First-principles data

Within r2SCAN, Ge1 O5 Sr3 [P4̄3m, no. 215] is found to have a formation enthalpy of -2.76 eV per atom.